gaseous RhCl(PF3)2, 10 Pa in 100 Pa of N2 | unimolecular rate theory on r2SCAN-D4//PBE0-D3(BJ) (remark: the same calculation in ωB97M-V missed its lab check on main-group rates; faster routes may be missing; the program warned about an electronic state) | log10(k_max / s⁻¹) for total one-step unimolecular decomposition at 100 °C, with k_max an upper bound: -14.3 | log10(k_max / s⁻¹) for total one-step unimolecular decomposition at 200 °C, with k_max an upper bound: -7.0 | log10(k_max / s⁻¹) for total one-step unimolecular decomposition at 300 °C, with k_max an upper bound: -2.3 | log10(k_max / s⁻¹) for total one-step unimolecular decomposition at 400 °C, with k_max an upper bound: 1.1
gaseous Al(acac)Cl2, 10 Pa in 100 Pa of N2, acac: acetylacetonate | unimolecular rate theory on ωB97M(2)//PBE0-D3(BJ) (remark: the same calculation in ωB97M-V missed its lab check on main-group rates; faster routes may be missing) | log10(k_max / s⁻¹) for total one-step unimolecular decomposition at 100 °C, with k_max an upper bound: -28.2
gaseous BH2N(C(CH3)(NCH3))(CH3), 10 Pa in 100 Pa of N2 | unimolecular rate theory on ωB97M-V//PBE0-D3(BJ) (remark: this method missed its lab check on main-group rates; faster routes may be missing) | log10(k_max / s⁻¹) for total one-step unimolecular decomposition at 100 °C, with k_max an upper bound: -18.6 | log10(k_max / s⁻¹) for total one-step unimolecular decomposition at 200 °C, with k_max an upper bound: -10.7 | log10(k_max / s⁻¹) for total one-step unimolecular decomposition at 300 °C, with k_max an upper bound: -5.6 | log10(k_max / s⁻¹) for total one-step unimolecular decomposition at 400 °C, with k_max an upper bound: -2.0